Calculated properties

CaB2S4 (space group Cc), neutral B on the S site (site 2 of 4), 42 atoms per supercell, pure elements as reference / MACE-MPA-0 (machine-learned potential) / formation energy: 2.6 eV